Task: estimate the DFT (r2SCAN) result for CaP2S4 (No. 87).
Answer: volumetric mass density 2.264 g/cm3, avg. NN distance r_NN 2.413 Å, a 7.333 Å, c-axis length 6.280 Å and average of the 4 shortest interatomic distances from the P site 2.348 Å

Q: What does DFT (r2SCAN) give for Cu3Ni (No. 194)?
A: The volumetric mass density is 9.253 g/cm3, the avg. NN distance r_NN is 2.499 Å, the a is 5.019 Å, the c-axis length is 4.102 Å and the average of the 12 shortest interatomic distances from the Ni site is 2.508 Å.

Task: estimate the DFT (r2SCAN) result for In5NAs2Sb2 (No. 160).
Answer: volumetric mass density 5.754 g/cm3, avg. NN distance r_NN 2.544 Å, a 4.288 Å, c-axis length 53.37 Å and mean distance between the In site and its first-shell neighbors 2.637 Å

Task: estimate the DFT (r2SCAN) result for Cd2GeSiAs4 (No. 1).
Answer: volumetric mass density 5.173 g/cm3, avg. NN distance r_NN 2.425 Å, a 7.148 Å, b-axis lattice constant 7.176 Å, c-axis length 8.315 Å and average of the 4 shortest interatomic distances from the Cd site 2.614 Å